Calculated properties

HgAl2S4 in I-4, Si substituting for Al (site 1 of 2), 1 in 10
functional: SevenNet-0 (machine-learned potential)
substitution energy: 1.21 eV

WMo₂Si₆ in Fmmm, no. 69
functional: r2SCAN
ΔEf: -0.42 eV per atom

cubic Laves phase NbCr₂, Sn dopant on a Nb site (SnNb), 1 in 8
functional: TPSS
electronic density of states near the Fermi level (within about 0.4 eV): 0.954 states/eV per atom

CrPS3Te, Co substituting for Cr in a sheet, 1 in 6
functional: r2SCAN
calculated widest DOS gap near the Fermi level EF: 0.862 eV
calculated energy of the lowest unoccupied state relative to the highest occupied state: 0.862 eV

Pd₃Ni in I4/mmm, no. 139
functional: PET-OMat-S (machine-learned potential)
ΔEf: 0.02 eV per atom

(1 1 0) CoAgCu surface in C2/m, no. 12, 10.1 Å film
functional: r²SCAN+rVV10
electronic density of states near the Fermi level (within about 0.2 eV): 0.472 states/eV per atom
spin polarization ratio near the Fermi energy: -42.49 %
largest atomic spin magnetic moment: 2.066 μ_B

Ca₄Ag₂ZnGa in R-3m, no. 166
functional: GAM
remark: doubtful: it includes the strain energy of another functional's geometry
ΔEf: -0.13 eV per atom

Bi₃SbSe₃Te₃ in Cm, no. 8, As dopant on a Bi site (AsBi) (site 1 of 3), 1 in 12
functional: SCAN
remark: doubtful: it includes the strain energy of another functional's geometry
substitution energy: 0.55 eV

Hf₂Zn₃In in Fmmm, no. 69, neutral Hf vacancy defect (VHf) (next to 2 Hf, 2 In and 10 Zn), 36-atom cell
functional: HSE06
electronic density of states near the Fermi level (within about 0.4 eV): 0.391 states/eV per atom

Nb₂AlC MAX phase in P6₃/mmc, no. 194, Re dopant on an Al site (ReAl), 1 in 8
functional: r2SCAN
remark: doubtful
substitution energy: 2.05 eV

ScRhCoIn in F-43m
functional: r²SCAN-L
electronic density of states near the Fermi level (within about 0.2 eV): 0.308 states/eV per atom
Fermi-surface average of vF: 3.487 10⁵ m/s

ScZn₃GaO₆ in R3m, no. 160, neutral Ga on the Zn site (GaZn) (site 3 of 3), 33-atom cell, from the pure elements
functional: r²SCAN+rVV10
remark: doubtful: it includes the strain energy of another functional's geometry
formation energy E_f: 0.25 eV